Crystal  System  Functional  Remark  ΔE_TS relative to the clean surface (gas-phase reference for both) [eV]
reaction AlH3(N(CH3)3)* → AlH3* + N(CH3)3* on Ir(111) precovered with 3.1 acac per nm²  1.61 nm² cell, acac: acetylacetonate  optB88-vdW//rev-vdW-DF2  the same calculation in rev-vdW-DF2 missed its lab check on clean surfaces' barriers; the layer has a lower arrangement that the search missed; the barrier may be far too high, as the path may not begin at the reactant's lowest pose; the layer rearranges into a higher form than its reference, and a lower one may exist; the search may have missed a lower arrangement of the layer; only an estimate, as no saddle converged; the clean surface's cell may differ in width; the clean surface's value is doubtful  0.69